Calculated properties

formula, symmetry, case, functional, remark, electronic density of states near the Fermi level (within about 0.4 eV) [states/eV per atom]
B20 NiSi, P213, "Cu substituting for Ni, 1 in 16", LAK, "doubtful: the average over energy may be far from the value at the Fermi level itself, and can even change the other way", 0.352